Simulation summary

Hf2NbAl intermetallic in #63 | r2SCAN | net magnetization 0.0 μB per atom
Mn2SiO4 olivine | HSE06 | calculated E_g 3.8 eV
Sr2BN2Cl in #62 | r2SCAN | modulus of rigidity (G) 19.9 GPa | Young's modulus E 53 GPa
AgPF6 in #225 | r²SCAN+rVV10 | ΔE_f -2.4 eV/atom